Simulation summary

[ωB97X-D3(BJ)] reactant complex of the gas-phase reaction Mo(cyclo[CH2CHCHCHCHCHCH])(CO)2 + Si(NH2)(OSiH3)3 → MoH(NHSi(OSiH3)3)(cyclo[CH2CHCHCHCHCHCH])(CO)2, singlet; second reactant: a molecular model of an amino group on oxide; surface modeled: silicon oxynitride: H-N internuclear distance for the bond broken in going from reactants to products = 1.02 Å, Mayer bond index of the H-N bond that the reaction cleaves = 0.90, r(Mo–H) for the bond made in the reaction = 2.76 Å, molybdenum-hydrogen bond order from Mayer analysis for the bond that the reaction forms = 0.03, r(Mo–N) for the bond made in the reaction = 2.30 Å, molybdenum-nitrogen bond order from Mayer analysis for the bond that the reaction forms = 0.36